Within r²SCAN, SrMgGaAl2 (space group Imm2) is found to have a theoretical density of 3.431 g cm⁻³, an average nearest-neighbor distance of 2.789 Å, an a-axis lattice constant of 4.418 Å, a b lattice parameter of 4.450 Å, a c lattice constant of 11.60 Å and a mean distance between the gallium site and the 5 closest atoms of 2.688 Å.

Within DFT-LDA, BaPdSiGe2 (space group I4mm, #107) is found to have a N(E) within ~0.2 eV of E$_F$ of 0.366 states/eV per atom.

SrSbO$_3$ (space group R$\bar{3}$, rhombohedral) was studied in BEEF-vdW, where its enthalpy of formation equals -2.11 eV per atom.

Within GGA-PBEsol, TaSiP2 (space group Amm2) is found to have a K$_0$ of 147 GPa.

BaMgTe2 (space group R-3m) was studied in GGA-PBEsol, where its C$_{13}$ equals 29.24 GPa, its C$_{33}$ equals 65.31 GPa, its C$_{44}$ equals 23.06 GPa, its ν$_H$ equals 0.301, its aggregate compressional wave velocity V$_P$ equals 3.498 km s⁻¹ and its polycrystalline transverse sound velocity equals 1.865 km s⁻¹.

Within Stillinger-Weber (force field), wurtzite CdSe (space group P63mc) (+2% biaxial strain in the (10-10) plane) is found to have a strain energy E$_s$ of 7.247 meV atom⁻¹ and an average of the two in-plane principal stresses (tension taken as positive) of 2.041 GPa.

Within PET-OMat-S (machine-learned potential), Co$_4$Ni (space group Immm, orthorhombic) is found to have an enthalpy of formation of 0.01 eV per atom.

TiPtZn (space group Cmcm, orthorhombic) was studied in r²SCAN, where its theoretical density equals 11.12 g cm⁻³, its average nearest-neighbor distance equals 2.605 Å, its a-axis lattice constant equals 4.285 Å, its b lattice parameter equals 8.349 Å, its c lattice constant equals 5.147 Å and its mean distance between the titanium site and the 15 closest atoms equals 2.979 Å.

Within PET-OMAD-S (machine-learned potential), Cd2BeZnS3Se (space group Pm) is found to have a Voigt–Reuss–Hill shear modulus of 26.07 GPa, a modulus of elasticity (Hill average) of 69.22 GPa, a largest normal-mode wavenumber at the simulation cell's Brillouin-zone center of 492.4 cm-1, an enthalpy of mixing ΔH$_{mix}$ from the Amm2 end members Cd$_2$Zn$_2$S$_3$Se and Cd$_2$Be$_2$S$_3$Se of 11.72 meV atom⁻¹, a ν$_H$ of 0.328 and an aggregate compressional wave velocity V$_P$ of 4.669 km s⁻¹.

Within HISS, La2CuAl7 (space group P4mm) is found to have a V/N of 20.3 Å³ per atom.

SrCa$_5$S$_6$ (space group C2/m, monoclinic) was studied in PET-OMat-S (machine-learned potential), where its V/N equals 24.1 Å³ per atom.

Within HSE, CuCd2GaS4 (space group I-4) is found to have an a-axis lattice constant of 5.630 Å, a c lattice constant of 11.10 Å, a theoretical density of 4.590 g cm⁻³ and an average nearest-neighbor distance of 2.364 Å.

AlGa$_2$PSb$_2$ (space group Cm, monoclinic) was studied in r²SCAN+SOC, where its N(E) within ~0.4 eV of E$_F$ equals 0.038 states/eV per atom.

Within PET-OMat-S (machine-learned potential), Be4Se3O (space group P-43m) is found to have a K$_0$ of 95 GPa.

marcasite-type osmium diphosphide was studied in HSE, where its computed minimum direct band gap equals 1.738 eV.

Within MACE-MPA-0 (machine-learned potential), CaPdSb$_2$O$_6$ (space group R3, rhombohedral) is found to have a K$_0$ of 47 GPa.

BaLiN (space group I4mm, tetragonal) was studied in AM05, where its electron effective mass m* equals 0.25 m_e.

Within HSE, Cd$_2$MgHg$_2$ZnS$_6$ (space group Cm, monoclinic) (ε$_{biax}$ = -1% in the (001) plane) is found to have a computed band gap E$_g$ of 1.85 eV.

Within GGA-PBEsol, Y$_2$ZrScP$_2$ (space group Immm, orthorhombic) (ε$_{biax}$ = -0.8% in the (001) plane) (remark: without LO-TO splitting) is found to have a highest optical phonon frequency at Γ of 283 cm-1.

Within PET-OMAD-S (machine-learned potential), orthorhombic indium(II) sulfide is found to have a Voigt–Reuss–Hill shear modulus of 20.26 GPa, a modulus of elasticity (Hill average) of 50.19 GPa, a ν$_H$ of 0.238, an aggregate compressional wave velocity V$_P$ of 3.340 km s⁻¹, a polycrystalline transverse sound velocity of 1.957 km s⁻¹ and a Debye temperature derived from elastic moduli of 227.0 K.

Within r²SCAN, Hf$_2$VPt (space group P4/mmm, tetragonal) is found to have a V/N of 17.7 Å³ per atom.

YRuIr (space group Imma) (+3% biaxial strain in the (001) plane) was studied in HSE, where its N(E) within ~0.2 eV of E$_F$ equals 0.682 states/eV per atom, its strain energy E$_s$ equals 20.23 meV atom⁻¹ and its average of the two in-plane principal stresses (tension taken as positive) equals 6.042 GPa.

Within optB88-vdW, La2PdCuGe2 (space group P-6m2) (+2.4% uniaxial strain along [1-100], other dimensions held) is found to have a N(E) within ~0.2 eV of E$_F$ of 0.628 states/eV per atom.

Within r²SCAN+SOC, Y$_3$Zn$_2$Al (space group P4/mmm, tetragonal) is found to have a N(E) within ~0.2 eV of E$_F$ of 0.728 states/eV per atom.

Within HISS+SOC, LaCu2InO4 (space group P-3m1) is found to have a lowest q = 0 optical phonon frequency ν$_{opt}$ (minus sign if imaginary) of 33.58 cm-1.

PtGeSi (space group F$\bar{4}$3m, cubic) was studied in DFT-LDA, where its V/N equals 16.5 Å³ per atom.

Rb$_2$NaCaF$_6$ (space group Fm$\bar{3}$m, cubic) (at 9 GPa) was studied in HISS (remark: doubtful: a missing or small moment may come from starting with too little spin, or none), where its computed band gap E$_g$ equals 0.00 eV.

ScAgAl (space group Amm2) was studied in PET-OMat-S (machine-learned potential), where its Debye temperature derived from elastic moduli equals 358.9 K.

KBTiO4 (space group I-4) was studied in GGA-PBEsol, where its computed band gap E$_g$ equals 4.07 eV.

Within PET-OMAD-S (machine-learned potential), MoPtCu (space group P$\bar{6}$m2, hexagonal) is found to have a Voigt–Reuss–Hill shear modulus of 92.31 GPa, a modulus of elasticity (Hill average) of 246.1 GPa, a C$_{11}$ of 398.1 GPa, a C$_{12}$ of 214.5 GPa, a C$_{13}$ of 117.5 GPa and a C$_{33}$ of 516.0 GPa.

RbCdIrBr5Cl (space group P1) was studied in GGA-PBEsol, where its computed band gap E$_g$ equals 1.94 eV.

Ca$_2$Mg$_2$AsS$_2$Cl (space group Imm2, orthorhombic) was studied in vdW-DF3-opt1 (remark: doubtful), where its electron effective mass m* equals 0.25 m_e.